First-principles data

rSCAN run on Bi3SbTe6, two-dimensional crystal finished: electron affinity (EA) = 4.46 eV
PBEsol+D3(BJ) run on CuZnO2(110) slab in Pmma, no. 51, 7.9 Å thick film finished: electron affinity (EA) = 4.74 eV